First-principles data

[transition-state theory on rev-vdW-DF2//r²SCAN+rVV10 (no better than guessing on published processes)] bare Cu(111) versus amorphous SiO2 with 4.1 OH per nm², initial uptake of TaCl5 with no inhibitor, precursor at 10 Pa (remark: this method missed its lab check on sticking probabilities; first steps on ideal surfaces, not a film's selectivity; one patch of a glass that a learned potential made; the limits are for a further step that takes 1 s or no time; the slab has a lower form; this approach missed its lab check on selectivity): lower estimate of log10 of the relative uptake rate, Cu(111) vs. SiO2, at T = 250 °C = -4.6, lower estimate of log10 of the relative uptake rate, Cu(111) vs. SiO2, at T = 400 °C = -6.9, lower estimate of log10 of the relative uptake rate, Cu(111) vs. SiO2, at T = 550 °C = -8.2, upper bound for the uptake rate on Cu(111) relative to that on SiO2, as log10, at 250 °C = 0.4, upper bound for the uptake rate on Cu(111) relative to that on SiO2, as log10, at 400 °C = 0.7, upper bound for the uptake rate on Cu(111) relative to that on SiO2, as log10, at 550 °C = 0.7